First-principles data

Calculations on the reaction (O)2Ta(NMe2)3* + H2O → (O)2Ta(NMe2)2(OH)* + HNMe2 (co-reactant's ligand exchange; following O-H* + Ta(NMe2)5 → O-Ta(NMe2)4* + HNMe2 and then O-H* + O-Ta(NMe2)4* → (O)2Ta(NMe2)3* + HNMe2; the grafted Ta is bonded to two O of the surface) on amorphous SiO2 with 4.1 OH per nm² (1.45 nm² cell) with transition-state theory on HSE06-D3(BJ)//r2SCAN+rVV10 with a ωB97M-V cluster correction (remark: r2SCAN+rVV10 missed its lab check on barriers; a higher saddle may lie on the way; one patch of a glass that a learned potential made) yield a log10 of the rate of crossing the barrier in s⁻¹ (from the gas at 1 Torr, per free site, 100 °C) of 3.8, a log10 of the rate of crossing the barrier in s⁻¹ (from the gas at 1 Torr, per free site, 200 °C) of 3.4, a log10 of the rate of crossing the barrier in s⁻¹ (from the gas at 1 Torr, per free site, 300 °C) of 3.1, a log10 of the rate of crossing the barrier in s⁻¹ (from the gas at 1 Torr, per free site, 400 °C) of 2.9, a log10 of the rate constant of crossing the barrier in s⁻¹ (from the adsorbed state, 100 °C) of 5.4 and a log10 of the rate constant of crossing the barrier in s⁻¹ (from the adsorbed state, 200 °C) of 6.8.
Calculations on a shorted capacitor of polar (Pca21) Hf0.5Zr0.5O2 (111) between Ir(111) electrodes (6 cation planes thick, ordered alloy, fcc Ir strained to fit the film, abrupt single-domain model, polarization counted from cubic fluorite, with 1/2 O added and 1/2 H added for each outermost cation at its top interface) with r2SCAN+rVV10 (remark: not checked against measurements; such voltages were far off in lab checks, mostly with the wrong sign) yield a built-in voltage (top electron barrier minus bottom, at zero displacement field) of 0.43 V.